compound & space group & system & method & result & experiment \\
\hline
SrCu & Pm-3m & - & PET-OMAD-S (machine-learned potential) & shear modulus (Hill average) 17.26 GPa; Young's modulus (Hill average) 43.97 GPa; energy relative to the P63/mmc structure 158.1 meV/atom; Poisson's ratio (Hill average) 0.274; longitudinal speed of sound in a polycrystal 3.341 km/s; transverse speed of sound in a polycrystal 1.865 km/s & - \\
Ta$_2$MoGe$_2$Si$_4$ & C2 & under 12 GPa pressure & DFT-PBEsol & density of states within about 0.2 eV of the Fermi level 0.320 states/eV per atom & - \\
Cr4SnS8 & F-43m & spins parallel & DFT-r2SCAN & volume 20.0 Å³/atom & - \\
Ni & Im-3m & - & DFT-r2SCAN & magnetic moment 0.61 μB/atom & Ni (bcc, Im-3m): saturation moment per atom 0.52 μB (film, grown on GaAs(100), thickness up to 3.5 nm) \\